DFT results

clean Rh(111), reaction Ru(EtCp)2 → C14H17Ru* + H* (by C-H scission; Ru(EtCp)2 = bis(ethylcyclopentadienyl)ruthenium) at a full inhibitor layer of aniline (bound by aniline → C6H6N* + ½ H2; 3.0 per nm²), surface cell area 0.99 nm²
functional: r²SCAN+rVV10
remark: r2SCAN+rVV10's magnetism here may be an artefact
Bader atomic charge of the Rh atom taking part in the reaction, at the transition state: 0.28 e
Bader atomic charge of the C atom taking part in the reaction, at the transition state: -0.21 e
Bader atomic charge of the H atom taking part in the reaction, at the transition state: -0.01 e